DFT results

trigonal GaPO₄(0001) with a hexagonal Zr(0001) overlayer was studied in r2SCAN+rVV10, where its interface dipole equals 1.08 eV. tetragonal MnO₂(100) with a TaN(112̄0) [P6̄2m] overlayer was studied in r2SCAN+rVV10, where its interface dipole equals -1.89 eV. Within r2SCAN+rVV10, rhombohedral GaF₃(0001) with a hexagonal LiPd(0001) overlayer is found to have an interface dipole of -2.25 eV. cubic Y₃Al₅O₁₂(110) with a cubic RuAl(110) overlayer was studied in r2SCAN+rVV10, where its interface dipole equals 1.37 eV.